Calculated properties

r2SCAN run on a-Ga-Zn-O (cation ratio Ga:Zn = 5:1), Ga atom (bonded to 4 O; 3.94 Å from the defect) at interstitial H (charge -1; as H on metal; nearest metals Zn at 1.7 Å, Ga at 1.7 Å, Zn at 2.5 Å, Ga at 2.9 Å and Ga at 3.1 Å) (remark: such values missed their lab check; a learned potential made the glass; usually not the lowest form at this charge) finished: quadrupole coupling C_Q of ⁷¹Ga = -17.2 MHz, field-gradient asymmetry η = 0.88
r2SCAN run on a-InGaZnO (In:Ga:Zn = 1:4:1), Ga atom (bonded to 4 O; 3.83 Å from the defect) at an O vacancy holding two H (charge 0; as two H on metals; the missing O was bonded to 3 Ga and 1 Zn; nearest metals Ga at 1.7 Å, Ga at 2.0 Å, Ga at 2.4 Å, Zn at 2.7 Å and Ga at 3.5 Å) (remark: such values missed their lab check; a learned potential made the glass) finished: quadrupole coupling C_Q of ⁷¹Ga = 14.2 MHz, field-gradient asymmetry η = 0.27
r2SCAN run on a-In-Ga-O (cation ratio In:Ga = 1:5), Ga atom (bonded to 5 O; 3.82 Å from the defect) at an O vacancy holding two H (charge +2; as one H on metal and a hydroxyl; the missing O was bonded to 3 Ga; nearest metals Ga at 1.8 Å, Ga at 2.1 Å, Ga at 2.1 Å, Ga at 3.1 Å and Ga at 3.6 Å) (remark: such values missed their lab check; a learned potential made the glass; the sign means little, as η is near 1) finished: quadrupole coupling C_Q of ⁷¹Ga = 12.5 MHz, field-gradient asymmetry η = 0.91
HSE06 on r2SCAN geometries run on a-In-Ga-O (cation ratio In:Ga = 1:2), Ga atom (bonded to 5 O; 3.94 Å from the defect) at an O vacancy (charge 0; the missing O was bonded to 3 Ga; nearest metals Ga at 1.6 Å, Ga at 2.0 Å, Ga at 2.1 Å, In at 3.3 Å and Ga at 3.4 Å) (remark: such values missed their lab check; a learned potential made the glass; includes a lasting rearrangement of the glass) finished: quadrupole coupling C_Q of ⁷¹Ga = -24.7 MHz
r2SCAN run on amorphous Ga-Zn oxide (Ga:Zn = 2:1), Ga atom (bonded to 4 O; 3.96 Å from the defect) at an O vacancy (charge 0; the missing O was bonded to 3 Ga; nearest metals Ga at 1.4 Å, Ga at 1.9 Å, Ga at 2.7 Å, Zn at 3.2 Å and Ga at 3.5 Å) (remark: such values missed their lab check; a learned potential made the glass) finished: quadrupole coupling C_Q of ⁷¹Ga = 14.3 MHz, field-gradient asymmetry η = 0.48
r2SCAN run on amorphous Ga-Zn oxide (Ga:Zn = 1:2), Ga atom (bonded to 4 O; 3.43 Å from the defect) at an O vacancy (charge 0; the missing O was bonded to 4 Zn; nearest metals Zn at 1.7 Å, Zn at 1.8 Å, Zn at 2.0 Å, Zn at 3.1 Å and Zn at 3.3 Å) (remark: such values missed their lab check; a learned potential made the glass) finished: quadrupole coupling C_Q of ⁷¹Ga = -12.9 MHz, field-gradient asymmetry η = 0.54
r2SCAN with semicore states run on a-InGaZnO (In:Ga:Zn = 1:2:1), Ga atom (bonded to 5 O at 1.85 to 2.22 Å), pristine, quenched model 5 (remark: such values missed their lab check; a learned potential made the glass) finished: quadrupole coupling C_Q of ⁷¹Ga = 17.4 MHz
LAK on r2SCAN geometries run on amorphous Ga₂O₃, Ga atom (bonded to 5 O; 3.67 Å from the defect) at an O vacancy holding two H (charge +2; as one H on metal and a hydroxyl; the missing O was bonded to 3 Ga; nearest metals Ga at 1.9 Å, Ga at 2.3 Å, Ga at 2.5 Å, Ga at 2.7 Å and Ga at 2.9 Å) (remark: such values missed their lab check; a learned potential made the glass) finished: quadrupole coupling C_Q of ⁷¹Ga = 25.2 MHz
r2SCAN with semicore states run on a-InGaZnO (In:Ga:Zn = 4:1:1), Ga atom (bonded to 4 O at 1.82 to 1.96 Å), pristine, quenched model 7 (remark: such values missed their lab check; a learned potential made the glass; the sign means little, as η is near 1) finished: quadrupole coupling C_Q of ⁷¹Ga = -21.7 MHz
LAK on r2SCAN geometries run on a-InGaZnO (In:Ga:Zn = 2:3:1), Ga atom (bonded to 5 O at 1.87 to 2.12 Å), pristine, quenched model 4 (remark: such values missed their lab check; a learned potential made the glass) finished: quadrupole coupling C_Q of ⁷¹Ga = 12.5 MHz
HSE06 on r2SCAN geometries run on a-InGaZnO (In:Ga:Zn = 2:1:3), Ga atom (bonded to 4 O; 3.38 Å from the defect) at an O vacancy with one H 2.2 Å away (charge -1; as H on metal; the missing O was bonded to 1 Ga and 2 Zn; the metals nearest to the vacant site are In at 1.6 Å, In at 1.8 Å, Ga at 2.5 Å, Zn at 2.6 Å and Zn at 3.2 Å) (remark: such values missed their lab check; a learned potential made the glass; the structure isn't a minimum in HSE06; metals trap two of the electrons, and in HSE06 such forms are almost never as stable as charge +1; includes a lasting rearrangement of the glass) finished: quadrupole coupling C_Q of ⁷¹Ga = 7.8 MHz
r2SCAN with semicore states run on a-Ga-Zn-O (cation ratio Ga:Zn = 1:1), Ga atom (bonded to 4 O at 1.82 to 1.88 Å) (the 3rd highest in coupling of 3 such), pristine, quenched model 5 (remark: such values missed their lab check; a learned potential made the glass) finished: quadrupole coupling C_Q of ⁷¹Ga = -10.2 MHz
LAK on r2SCAN geometries run on a-InGaZnO (In:Ga:Zn = 2:1:1), Ga atom (bonded to 4 O; 2.84 Å from the defect) at interstitial H (charge -1; as H on metal; nearest metals Ga at 1.6 Å, In at 2.6 Å, Ga at 2.7 Å, Zn at 2.7 Å and Ga at 2.8 Å) (remark: such values missed their lab check; a learned potential made the glass; usually not the lowest form at this charge) finished: quadrupole coupling C_Q of ⁷¹Ga = -19.1 MHz
LAK on r2SCAN geometries run on a-In-Ga-O (cation ratio In:Ga = 2:1), Ga atom (bonded to 4 O; 3.61 Å from the defect) (the lower in coupling of 2 such) at an O vacancy holding two H (charge +2; as one H on metal and a hydroxyl; the missing O was bonded to 4 In; nearest metals In at 2.1 Å, In at 2.2 Å, In at 2.5 Å, In at 2.6 Å and Ga at 3.6 Å) (remark: such values missed their lab check; a learned potential made the glass) finished: quadrupole coupling C_Q of ⁷¹Ga = 22.2 MHz
HSE06 on r2SCAN geometries run on a-In-Ga-O (cation ratio In:Ga = 1:1), Ga atom (bonded to 4 O; 2.97 Å from the defect) at interstitial H (charge +1; as a hydroxyl; nearest metals In at 2.7 Å, In at 2.7 Å, In at 2.8 Å, Ga at 3.0 Å and Ga at 3.4 Å) (remark: such values missed their lab check; a learned potential made the glass) finished: quadrupole coupling C_Q of ⁷¹Ga = 18.1 MHz
LAK on r2SCAN geometries run on a-InGaZnO (In:Ga:Zn = 2:1:2), Ga atom (bonded to 4 O; 3.55 Å from the defect) at an O vacancy (charge +2; the missing O was bonded to 2 In and 1 Zn; nearest metals In at 2.2 Å, In at 2.3 Å, Zn at 2.5 Å, Zn at 2.9 Å and Ga at 3.5 Å) (remark: such values missed their lab check; a learned potential made the glass) finished: quadrupole coupling C_Q of ⁷¹Ga = -19.0 MHz
LAK on r2SCAN geometries run on amorphous In-Ga-Zn oxide (In:Ga:Zn = 1:1:2), Ga atom (bonded to 4 O; 3.81 Å from the defect) at an O vacancy holding one H (charge +1; as H on metal; the missing O was bonded to 1 Ga and 3 Zn; nearest metals Zn at 1.8 Å, Zn at 1.8 Å, Zn at 2.2 Å, Ga at 2.7 Å and Zn at 3.3 Å) (remark: such values missed their lab check; a learned potential made the glass; the sign means little, as η is near 1) finished: quadrupole coupling C_Q of ⁷¹Ga = -18.5 MHz
r2SCAN run on underdense amorphous InGaZnO₄ of density 4.75 g/cm³, Ga atom (bonded to 4 O; 3.10 Å from the defect) at an O vacancy holding one H (charge -1; as H on metal; the missing O was bonded to 2 In, 1 Ga and 1 Zn; nearest metals In at 1.7 Å, Ga at 2.0 Å, In at 2.4 Å, Zn at 2.7 Å and Zn at 3.4 Å) (remark: such values missed their lab check; a learned potential made the glass; it may ionize in a larger cell; metals trap two of the electrons, and in HSE06 such forms are almost never as stable as charge +1) finished: quadrupole coupling C_Q of ⁷¹Ga = 19.0 MHz, field-gradient asymmetry η = 0.50
r2SCAN run on a-InGaZnO (In:Ga:Zn = 3:2:1), Ga atom (bonded to 4 O; 3.25 Å from the defect) at an O vacancy holding one H (charge -1; as H on metal; the missing O was bonded to 1 In, 1 Ga and 1 Zn; nearest metals Zn at 1.9 Å, Ga at 1.9 Å, In at 2.2 Å, Ga at 3.2 Å and In at 3.7 Å) (remark: such values missed their lab check; a learned potential made the glass; metals trap two of the electrons, and in HSE06 such forms are almost never as stable as charge +1; the sign means little, as η is near 1) finished: quadrupole coupling C_Q of ⁷¹Ga = 19.5 MHz, field-gradient asymmetry η = 0.98
HSE06 on r2SCAN geometries run on a-InGaZnO (In:Ga:Zn = 1:3:2), Ga atom (bonded to 4 O; 3.55 Å from the defect) at an O vacancy (charge +2; the missing O was bonded to 3 Ga; nearest metals Ga at 1.9 Å, Ga at 2.1 Å, Ga at 2.4 Å, Ga at 3.3 Å and Ga at 3.3 Å) (remark: such values missed their lab check; a learned potential made the glass; includes a lasting rearrangement of the glass) finished: quadrupole coupling C_Q of ⁷¹Ga = 21.5 MHz
r2SCAN with semicore states run on a-Ga-Zn-O (cation ratio Ga:Zn = 1:5), Ga atom (bonded to 4 O at 1.82 to 1.90 Å), pristine, quenched model 7 (remark: such values missed their lab check; a learned potential made the glass) finished: quadrupole coupling C_Q of ⁷¹Ga = 7.3 MHz
LAK on r2SCAN geometries run on a-InGaZnO (In:Ga:Zn = 1:3:6), Ga atom (bonded to 4 O; to 5 O without the defect; 3.86 Å from the defect) at an O vacancy (charge +2; the missing O was bonded to 2 Ga and 1 Zn; nearest metals Ga at 1.6 Å, Ga at 2.0 Å, Zn at 2.4 Å, Ga at 3.3 Å and Zn at 3.3 Å) (remark: such values missed their lab check; a learned potential made the glass; includes a lasting rearrangement of the glass) finished: quadrupole coupling C_Q of ⁷¹Ga = -18.6 MHz